The reaction N-H* + Ru(tmm)(CO)3 → N-Ru(CO)3(tmm·H)* (Ru(tmm)(CO)3 = tricarbonyl(trimethylenemethane)ruthenium) on monoclinic HfO₂(001) after amination to coverages of 3.8 nm⁻² bridging NH₂ and 3.8 nm⁻² bridging OH (1.06 nm² cell, gas at 10 Pa) was studied in transition-state theory on rev-vdW-DF2//r2SCAN+rVV10 (remark: this method missed its lab check on sticking probabilities; a lower, reacted state exists; the slab has a lower form; with estimated vibrations), where its decadic logarithm of the rate coefficient in s⁻¹ for reaction out of the adsorbed state at 250 °C equals -1.0.
The reaction Ru(EtCp)(NC4H4) → C11H12NRu* + H* (by C-H scission; Ru(EtCp)(NC4H4) = (ethylcyclopentadienyl)(pyrrolyl)ruthenium) at a full inhibitor layer of aniline (bound by aniline → C6H6N* + ½ H2; 5.4 per nm²), less one molecule per cell, on bare Cu(111) (1.48 nm² cell, gas at 10 Pa) was studied in transition-state theory on optB88-vdW//r2SCAN+rVV10 (remark: not checked against measurements; assumes that the H is carried off; the top may be a constrained point on the way into the layer; with estimated vibrations), where its lg(r_net / s⁻¹) per site, competing pathways excluded, T = 150 °C equals -19.3, its lg(r_net / s⁻¹) per site, competing pathways excluded, T = 250 °C equals -15.7 and its lg(r_net / s⁻¹) per site, competing pathways excluded, T = 350 °C equals -13.2.
Tris(cyclopentadienyl)lanthanum adsorbed on a full inhibitor layer of butanethiol (bound by BuSH → C4H9S* + ½ H2; 5.6 per nm²), less one molecule per cell, on bare TiN(100) slab (1.78 nm² cell, gas at 10 Pa) was studied in transition-state theory on r2SCAN+rVV10 (remark: not checked against measurements; the reference layer relaxed to a lower form; with estimated vibrations), where its log10(equilibrium coverage) of the molecularly adsorbed species at 250 °C, as a fraction of sites and with reactions neglected equals -5.2.
The reaction RuCpEt(CO)2 → Ru(C5H5)Et(CO)* + CO (RuCpEt(CO)2 = dicarbonyl(cyclopentadienyl)(ethyl)ruthenium) at a full inhibitor layer of acetic acid (bound by AcOH + OH* → C2H3O2* + H2O; 3.4 per nm²), less one molecule per cell, on amorphous SiO₂ with 4.1×10¹⁴ OH/cm² (1.45 nm² cell, gas at 10 Pa) was studied in transition-state theory on r2SCAN+rVV10 (remark: not checked against measurements; an unconfirmed saddle; one patch of a glass that a learned potential made; the slab has a lower form; with estimated vibrations), where its log10(ν / s⁻¹) of the reaction out of the adsorbed state at 250 °C equals 13.1 and its decadic logarithm of the rate coefficient in s⁻¹ for reaction out of the adsorbed state at 250 °C equals -9.1.
Within r2SCAN+rVV10, tricarbonyl(2,3-dimethylbutadiene)ruthenium adsorbed on Ru(0001), with a full layer of H in fcc hollows (1.01 nm² cell) is found to have a closest H···Ru contact, H of the molecule to Ru of the surface of 3.08 Å and a total Bader charge of the adsorbed molecule of 0.00 e.
MoO2Cl2 adsorbed on a full inhibitor layer of (dimethylamino)trimethylsilane (bound by SiMe3(NMe2) → SiC3H9* + C2H6N*; 1.1 per nm²) on (2×1)-O/Mo(110) with 1/2 ML of O at 3-fold sites (1.82 nm² cell) was studied in transition-state theory on r2SCAN+rVV10 (remark: not checked against measurements; the inhibitors move aside, over an unknown barrier; with estimated vibrations), where its kB T² d ln k_des/dT for molecular desorption at 400 °C equals 2.37 eV, its log10 of the pre-exponential factor for molecular desorption in s⁻¹ at 400 °C equals 17.8, its log10[k_des,mol (s⁻¹)] at 250 °C equals -5.0, its log10[k_des,mol (s⁻¹)] at 400 °C equals 0.1 and its log10[k_des,mol (s⁻¹)] at 550 °C equals 3.3.
The reaction C4H9O3P* + H* + H2O → BuPO3H2 + OH* at a full inhibitor layer of butylphosphonic acid (bound by BuPO3H2 → PC4H10O3* + H*; 2.8 per nm²) on wurtzite-type CoO(0001) surface with a bridging OH coverage of 5.7 nm⁻² (model of the native oxide of Co) (1.40 nm² cell, gas at 10 Pa) was studied in transition-state theory on r2SCAN+rVV10 (remark: this method missed its lab check on layers' densities and losses; a higher saddle may lie on the way; an unconfirmed saddle; with estimated vibrations), where its log10 of the reactive sticking coefficient at 250 °C equals -14.7.
Within rev-vdW-DF2//r2SCAN+rVV10, the reaction [C6H6N]* + Si(OH)(OtBu)3 → OH* + [C6H6N]Si(OtBu)3* (Si(OH)(OtBu)3 = tris(tert-butoxy)(hydroxy)silane) at a full inhibitor layer of aniline (bound by aniline → C6H6N* + ½ H2; 2.7 per nm²), less one molecule per cell, on bare (110) face of tungsten (1.48 nm² cell) (remark: not checked against measurements) is found to have an adsorbed-product state energy with respect to the isolated reactants of -0.48 eV.
Within transition-state theory on optB88-vdW//r2SCAN+rVV10, the reaction Ru(chd)(CO)2* + H2 → Ru(chd)(CO)2(H2) (which leaves the surface) on β-Si3N4(0001) with 6.0 OH and 6.0 NH per nm², carrying the product of Ru(chd)(CO)3 → Ru(chd)(CO)2* + CO (1.50 nm² cell, gas at 10 Pa) (remark: not checked against measurements; the reference surface relaxed to a lower form; the slab has a lower form) is found to have an Arrhenius activation energy at 250 °C, relative to the adsorbed state of 0.44 eV, a decadic logarithm of the rate coefficient in s⁻¹ for reaction out of the adsorbed state at 250 °C of 8.2, a common logarithm of the rate coefficient for the reverse process (per second) at 250 °C of 9.5, an Arrhenius activation energy for product desorption into the gas phase at 250 °C of 0.54 eV, a log10 of the rate coefficient for desorption of the gaseous product in s⁻¹ at 250 °C of 12.5 and a log10 of the reactive sticking coefficient at 250 °C of -4.7.
Within r2SCAN+rVV10, MoCl5 adsorbed on a full inhibitor layer of ethanol (bound by EtOH + OH* → C2H5O* + H2O; 4.5 per nm²), less one molecule per cell, on hydroxylated monoclinic ZrO2(-111), with 4.5 bridging OH per nm² (1.33 nm² cell) (remark: not checked against measurements; includes a rearrangement of the surface) is found to have an E_ads of the molecule (negative = bound) of -1.87 eV.
Within HSE06-D3(BJ)//r2SCAN+rVV10, tetrakis(dimethylamido)hafnium adsorbed on a full inhibitor layer of (dimethylamino)trimethylsilane (bound by SiMe3(NMe2) + H* → SiC3H9* + C2H7N; 3.4 per nm²), less one molecule per cell, on Si(100)-(2×1) with one Si–OH and one Si–H per dimer and all Si–OH sites along the same edge of the row (1.18 nm² cell) (remark: not checked against measurements) is found to have an E_ads of the molecule (negative = bound) of -0.90 eV.
The reaction Ru(dmpd)* + H2 → RuH* + Hdmpd on non-crystalline Ta₂O₅ (OH coverage 4.7 nm⁻²) carrying the O-Ru(dmpd)* fragment of O-H* + Ru(dmpd)2 → O-Ru(dmpd)* + Hdmpd (1.27 nm² cell, gas at 10 Pa) was studied in transition-state theory on HSE06-D3(BJ)//r2SCAN+rVV10 (remark: not checked against measurements; one patch of a glass that a learned potential made; the precursor's own reaction is doubtful; the reference surface relaxed to a lower form; the saddle covers only part of the step; the slab has a lower form), where its Arrhenius activation energy at 250 °C, relative to the adsorbed state equals 0.26 eV, its decadic logarithm of the rate coefficient in s⁻¹ for reaction out of the adsorbed state at 250 °C equals 10.0, its common logarithm of the rate coefficient for the reverse process (per second) at 250 °C equals 12.2 and its lg(rf / s⁻¹) per site, reverse reaction excluded, T = 250 °C equals 2.8.
Within optB88-vdW//r2SCAN+rVV10, the reaction Ru(EtCp)(dmpd) → Ru(EtCp)* + dmpd* (Ru(EtCp)(dmpd) = (2,4-dimethylpentadienyl)(ethylcyclopentadienyl)ruthenium) on bare C54-TiSi2(001) (1.57 nm² cell) (remark: r2SCAN+rVV10 missed its lab check on barriers; a higher saddle may lie on the way; its electronic state is in doubt; the adsorbed molecule has a nearly broken bond; the saddle may be that of another motion; the slab has a lower form) is found to have an activation energy Ea referenced to the adsorbed state of 0.51 eV.
Within transition-state theory on optB88-vdW//r2SCAN+rVV10, the reaction O-H* + Hf(NMe2)4 → O-Hf(NMe2)3* + HNMe2 (Hf(NMe2)4 = tetrakis(dimethylamido)hafnium) at a full inhibitor layer of (dimethylamino)trimethylsilane (bound by SiMe3(NMe2) + H* → SiC3H9* + C2H7N; 2.3 per nm²) on hydroxylated rutile SnO2(110), with 4.7 terminal OH and 4.7 bridging OH per nm² (1.29 nm² cell, gas at 10 Pa) (remark: not checked against measurements; from a constrained structure, not a true saddle; may be too low, as electrons probably enter the slab's coarsely sampled conduction band; sensitive to the slab's thickness; with estimated vibrations) is found to have a decadic logarithm of the rate coefficient in s⁻¹ for reaction out of the adsorbed state at 250 °C of -13.4.